According to HSE06, In2Al3GaP6 (P1) (remark: doubtful: it includes the strain energy of another functional's geometry) has an alloy formation enthalpy from the Cc parent compounds InAl2P3 and InGa2P3 of 0.610 meV atom⁻¹.